Computed values

| crystal | symmetry | theory | SR exact-exchange weight from optimal tuning [%] | second central moment of the Wannier function used in the tuning procedure [Å²] |
|---|---|---|---|---|
| CsAsSe2 | Cm | an optimally tuned hybrid (PBE-based) | 35.3 | 4.91 |
| WZn3O6 | R3 | an optimally tuned hybrid (PBE-based) | 24.6 | 1.02 |
| In3Mg2Li2P5 | I-4m2 | an optimally tuned hybrid (PBE-based) | 26.5 | 2.85 |
| WSc2O6 | P212121 | an optimally tuned hybrid (PBE-based) | 23.6 | 1.13 |
| WZnN2 | P63/mmc | an optimally tuned hybrid (PBE-based) | 8.4 | 3.49 |
| potassium tetraselenotungstate | Pnma | an optimally tuned hybrid (PBE-based) | 30.6 | 2.52 |
| SbAsO4 | P21/m | an optimally tuned hybrid (PBE-based) | 27.9 | 0.98 |
| AsTeI | P3m1 | an optimally tuned hybrid (PBE-based) | 25.7 | 3.58 |
| ReZrNaH6 | F-43m | an optimally tuned hybrid (PBE-based) | 10.2 | 3.12 |
| elpasolite cesium silver bismuth chloride | - | an optimally tuned hybrid (PBE-based) | 40.6 | 1.57 |
| ordered KNaSe1.5S1.5 | P1 | an optimally tuned hybrid (PBE-based) | 35.2 | 4.06 |
| cubic double perovskite cesium silver indium bromide | - | an optimally tuned hybrid (PBE-based) | 43.3 | 1.91 |